Simulation summary

| compound | space group | case | functional | remark | substitutional energy [eV] |
|---|---|---|---|---|---|
| In4GaAl2N7 | Cm | Sn substituting for In (site 1 of 4), 1 in 8 | PBEsol | - | 0.6 |
| TeO2 | P212121 | Mn substituting for Te, 1 in 8 | PBEsol | - | -0.4 |
| KPbF2Br | C2/c | Rb dopant on a K site, 1 in every 6 substituted | PBEsol | - | 0.1 |
| Pd3In | Pm-3m | Re dopant on a Pd site, 1 in every 24 substituted | HSE06 | doubtful | 2.6 |